Computed values

crystal; system; functional; remark; result
wz-ZnS with a cation-site Ca concentration of 33.3%; stress-free, one quasi-random Zn32Ca16S48 cell, lowest unconstrained path found for polarization reversal in 48 formula units; HSE06 on r2SCAN+rVV10 geometries; not checked against measurements; activation barrier for ferroelectric switching 31.1 meV per formula unit
polar orthorhombic (Pca21) HfO₂ with Mg on 6.25% of the cation sites and compensating vacancies on 3.12% of the O sites; (111) film at +2% biaxial strain, one quasi-random Hf30Mg2O62 cell, uniform polarization reversal through the tetragonal structure; r2SCAN+rVV10; "not checked against measurements; the tetragonal structure is distorted"; "activation barrier for ferroelectric switching 34.6 meV per formula unit; reaction energy of polarization switching, E_final − E_initial, without dopant rearrangement -3.4 meV per formula unit; switched charge density along c divided by two (P_s) 42.3 μC cm⁻²; spontaneous polarization P_s perpendicular to the film plane 24.0 μC cm⁻²"